{"compound": "Fe4Pd3Pt", "space_group": "Pmma", "method": "r2SCAN", "minimum Fe–Pd interatomic distance [angstrom]": 2.63, "minimum Fe–Pt interatomic distance [angstrom]": 2.66}
{"compound": "Ca(BF4)3", "space_group": "P63/m", "method": "r2SCAN", "minimum B–F interatomic distance [angstrom]": 1.38, "minimum Ca–F interatomic distance [angstrom]": 2.38}
{"compound": "La3CuSn3", "space_group": "C2/m", "method": "r2SCAN", "minimum Cu–Sn interatomic distance [angstrom]": 2.70, "d_NN(Sn–Sn) [angstrom]": 3.05, "minimum La–Sn interatomic distance [angstrom]": 3.26}
{"compound": "C14H15N3O5S2", "space_group": "P1", "method": "r²SCAN+rVV10", "minimum C–S interatomic distance [angstrom]": 1.73}